Q: What does r2SCAN+rVV10 give for Pb2P3O10 (Cm)?
A: The net magnetization is 0.0 μB/atom.

Q: What does Eliashberg theory (on r2SCAN's linear response, with PBEsol's spin-orbit correction) give for D03 WTa3 (Fm-3m, #225)?
A: The intrinsic coherence length ξ0 (r²SCAN, SOC-corrected where applicable) is 185 nm, the electron–phonon coupling constant times mean square phonon energy (r2SCAN, including any spin–orbit correction) is 158 meV² and the α²F-weighted log-average phonon energy from r2SCAN, including any correction for SOC is 13.9 meV.

Task: estimate the r2SCAN+D4 result for MoSeS (P-6m2, #187) (temperature: 300).
Answer: c-axis lattice thermal conductivity at 300 K from the Boltzmann transport equation with r2SCAN 1.15 W m⁻¹ K⁻¹

Task: estimate the r²SCAN result for a (1 1 0)-oriented CaTeO3 surface (Pnma, #62).
Answer: surface energy per unit area 0.6 J/m^2

Q: What does r²SCAN give for NdZn2Al2 (I4/mmm) (remark: 4f moments left out)?
A: The net magnetization is 0.0 μB/atom.

Q: What does GGA-PBEsol give for RhY3O (Pnma, #62)?
A: The resistivity of a square wire of width 8 nm at 300 K is 182.7 μΩ cm.

Q: What does G0W0 with the Wannier-Mott model (from r2SCAN) give for Ga2InN3 (Cmc21, #36) (remark: with the binding by the Wannier-Mott model)?
A: The computed G0W0+BSE optical gap is 2.08 eV and the lowest direct exciton energy (G0W0+BSE) is 2.08 eV.

Q: What does r²SCAN give for AlZnF5 (C2/c, #15)?
A: The average volume per atom is 11 Å³ per atom.